First-principles data

gas-phase reaction GaH2(SMe) → GaH2 + SMe by a collision-limit estimate on PBE0-D3(BJ) (remark: not checked against measurements) → log10(k∞,max/s⁻¹) at 200 °C -19.7, log10(k∞,max/s⁻¹) at 300 °C -13.2, log10(k∞,max/s⁻¹) at 400 °C -8.6
tricarbonyl(2,3-dimethylbutadiene)ruthenium adsorbed on amorphous Si3N4 with 4.3 NH2 and 4.3 NH per nm², 0.86 intact molecules per nm² by r²SCAN+rVV10 (remark: one small patch, and a learned potential made the glass; the surface is metastable, as it has a lower form) → adsorption-induced deformation energy of the surface 0.02 eV, E_def(adsorbate) 0.01 eV, interaction energy of the deformed adsorbate and surface -0.75 eV, ΔEc,nl on adsorption (nonlocal dispersion term) -0.47 eV